Computed values

compound  space group  system  method  remark  result
B-type scandium sesquioxide  C2/m  tin at the scandium position (Sn_Sc) (site 3 of 3), 1 in every 12 substituted  HSE06  -  substitution energy E_sub 7.69 eV
Cu4Ge2SeSTe4  Cm  -  r2SCAN  -  calculated bandgap 0.00 eV
Ca4Al3GaAs4O4  Cm  -  HSE06  -  average volume per atom 18.7 A^3/atom
Mg2Tl  P31m  neutral thallium vacancy (V_Tl) (site 1 of 2), supercell of 54 atoms, under magnesium-rich conditions  PET-MAD-S 1.6 (machine-learned potential)  -  formation enthalpy 0.47 eV
LaYFe2CGe2  Cm  neutral hydrogen in an interstitial position (H_i), 28-atom supercell  r2SCAN  -  largest displacement magnitude among host-lattice atoms 0.115 Å
InGa3As3Sb  R3m  -  r2SCAN  -  unit-cell parameter a 4.157 Å; cell length c 41.20 Å
SnZnSe2  P63mc  neutral Se vacancy (next to 3 Sn), 32-atom cell  r2SCAN+D3(BJ)  -  avg. 1NN radial relaxation around the defect (+ outward, − inward) 0.453 Å; largest displacement magnitude among host-lattice atoms 0.477 Å
Ti3Pd7  C2/m  (100) surface, 13.7 Å film  r2SCAN  doubtful: the average over energy may be far from the value at the Fermi level itself, and can even change the other way  density of states N(E) averaged over approximately E_F ± 0.2 eV 0.716 states/eV per atom